Simulation summary

We ran PBEsol on Ta3Nb3Cd3Ag (Amm2) and found that its polycrystalline longitudinal sound velocity is 4.264 km s⁻¹, its polycrystalline transverse sound velocity is 2.208 km s⁻¹ and its elastic Debye temperature θ<sub>D</sub> is 279.4 K. We ran PBEsol on Nb<sub>8</sub>WTa (P-1, No. 2) and found that its polycrystalline longitudinal sound velocity is 4.863 km s⁻¹, its polycrystalline transverse sound velocity is 1.985 km s⁻¹ and its elastic Debye temperature θ<sub>D</sub> is 258.6 K. When AuPbSb (F-43m) is calculated with PET-OMat-S (machine-learned potential), the polycrystalline longitudinal sound velocity is 2.502 km s⁻¹, the polycrystalline transverse sound velocity is 0.828 km s⁻¹ and the elastic Debye temperature θ<sub>D</sub> is 92.28 K. We ran PET-MAD-S 1.6 (machine-learned potential) on MgCs<sub>2</sub>GeCl<sub>6</sub> (Fm-3m, No. 225) and found that its polycrystalline longitudinal sound velocity is 4.079 km s⁻¹, its polycrystalline transverse sound velocity is 2.365 km s⁻¹ and its elastic Debye temperature θ<sub>D</sub> is 257.5 K.